Calculated properties

- V5Mo4Zn in P4/mmm: r²SCAN shear modulus G 65.3 GPa, modulus of elasticity in tension 177 GPa, transverse contraction ratio 0.35, mass per unit volume 8.22 g/cc, bulk modulus B 196 GPa, universal anisotropy 0.56
- Mg3AsN in P4/mbm, no. 127: HSE theoretical energy gap 2.25 eV